DFT results

Mo4 Ta1 in #139
functional: r²SCAN
resistivity times mean free path along worst axis: 11.0 ×10⁻¹⁶ Ω m²